Simulation summary

crystal & symmetry & system & method & remark & result \\
\hline
GeSSeSn & No. 6 & (001) plane strained biaxially by -1.5% & r2SCAN+rVV10 & doubtful & m$_e$* 0.26 m_e \\
S$_8$Sn$_3$V & No. 10 & uniaxial [100] strain of +1.5% & r2SCAN+rVV10 & - & calculated E$_{gap}$ 0.0 eV \\
Ag$_2$AlInTe$_4$ & No. 82 & (001) plane strained biaxially by -1.6% & PBE & - & strain energy 2.457 meV/atom; mean in-plane stress (negative in compression) -0.713 GPa \\
GeSi$_3$ & No. 156 & (10$\bar{1}$0) plane strained biaxially by -2% & PBEsol0 & doubtful: the step to a band edge, which was taken from another method's bands, may not hold here & calculated E$_{gap}$ 1.3 eV \\
AlF$_6$Ga & No. 148 & - & revTPSS & - & calculated direct gap E$_g$,dir 6.035 eV \\
Si3Ge5 & Pm & -1% biaxial strain in the (010) plane & PBEsol & - & strain energy 2.493 meV/atom; mean in-plane stress (negative in compression) -1.821 GPa \\
Ge3Sn8C3 & Cm & - & PBE & - & mean atomic volume 24 Å³ per atom \\
MnN$_2$Sn & No. 12 & (010) plane strained biaxially by +0.8% & PBE & - & net spin moment 0.0 μB per atom \\
KLaO$_2$ & No. 166 & (10$\bar{1}$0) plane strained biaxially by +1.2% & HSE06@PBE & - & calculated E$_{gap}$ 5.3 eV \\
AlGaSb$_2$ & No. 12 & - & SCAN & doubtful: the k-mesh, or the interpolation on it, may be too coarse & density of states N(E) averaged over approximately E$_F$ ± 0.2 eV 0.339 states/eV per atom; mean carrier speed at the Fermi energy 9.943 10⁵ m/s \\
CuScTe$_2$ & No. 166 & - & PET-MAD-S 1.6 (machine-learned potential) & - & mean atomic volume 24 Å³ per atom \\
AgCuPtSn & No. 216 & - & LAK & - & density of states N(E) averaged over approximately E$_F$ ± 0.2 eV 0.289 states/eV per atom; mean carrier speed at the Fermi energy 11.33 10⁵ m/s \\